Calculated properties

DFT-r2SCAN run on AuSn2As (space group R-3m) (remark: metallic, and in good metals electrons carry most of the heat) finished: ratio of bulk to shear moduli (K/G) = 2.24, longitudinal elastic wave velocity (vl) = 3.59 km s⁻¹, transverse speed of sound = 1.90 km s⁻¹, mean acoustic wave velocity = 2.12 km s⁻¹, Debye temperature = 221 K, κ_min = 0.50 W/mK
DFT-r2SCAN run on cubic lithium bismuthide (space group No. 225) finished: ratio of bulk to shear moduli (K/G) = 1.25, longitudinal elastic wave velocity (vl) = 3.48 km s⁻¹, transverse speed of sound = 2.16 km s⁻¹, mean acoustic wave velocity = 2.38 km s⁻¹, Debye temperature = 267 K, κ_min = 0.61 W/mK
DFT-r2SCAN run on CaZn2Al6 (space group P4/mmm) (remark: metallic, and in good metals electrons carry most of the heat) finished: ratio of bulk to shear moduli (K/G) = 2.19, longitudinal elastic wave velocity (vl) = 5.96 km s⁻¹, transverse speed of sound = 3.18 km s⁻¹, mean acoustic wave velocity = 3.55 km s⁻¹, Debye temperature = 405 K, κ_min = 1.0 W/mK
DFT-r2SCAN run on K3Sc(PO4)2 (space group No. 147) finished: ratio of bulk to shear moduli (K/G) = 1.95, longitudinal elastic wave velocity (vl) = 6.09 km s⁻¹, transverse speed of sound = 3.36 km s⁻¹, mean acoustic wave velocity = 3.75 km s⁻¹, Debye temperature = 464 K, κ_min = 1.2 W/mK
DFT-r2SCAN run on Ba3CuPtO6 (space group No. 15) finished: ratio of bulk to shear moduli (K/G) = 2.26, longitudinal elastic wave velocity (vl) = 4.62 km s⁻¹, transverse speed of sound = 2.44 km s⁻¹, mean acoustic wave velocity = 2.73 km s⁻¹, Debye temperature = 324 K, κ_min = 0.84 W/mK
DFT-r2SCAN run on ZnAl2GeN4 (space group No. 121) finished: ratio of bulk to shear moduli (K/G) = 1.71, longitudinal elastic wave velocity (vl) = 8.66 km s⁻¹, transverse speed of sound = 4.97 km s⁻¹, mean acoustic wave velocity = 5.52 km s⁻¹, Debye temperature = 742 K, κ_min = 2.1 W/mK
DFT-r2SCAN run on CrNiP (space group No. 189) (remark: metallic, and in good metals electrons carry most of the heat) finished: ratio of bulk to shear moduli (K/G) = 1.77, longitudinal elastic wave velocity (vl) = 6.62 km s⁻¹, transverse speed of sound = 3.76 km s⁻¹, mean acoustic wave velocity = 4.18 km s⁻¹, Debye temperature = 544 K, κ_min = 1.5 W/mK
r²SCAN+rVV10 run on BaCaAuSb (space group No. 216) finished: ratio of bulk to shear moduli (K/G) = 2.99, longitudinal elastic wave velocity (vl) = 3.00 km s⁻¹, transverse speed of sound = 1.45 km s⁻¹, mean acoustic wave velocity = 1.62 km s⁻¹, Debye temperature = 155 K, κ_min = 0.34 W/mK